Simulation summary

PBE+D3 run on magnesium zinc oxide (Mg2ZnO3) (P-3m1, no. 164), +1.6% axial strain along [1-100] at fixed cross-section finished: calculated band gap = 3.07 eV
RPBE run on Zr3SSe5, free-standing 2D crystal, lattice parameters set to Pt3SSe5 values finished: calculated band gap = 0.40 eV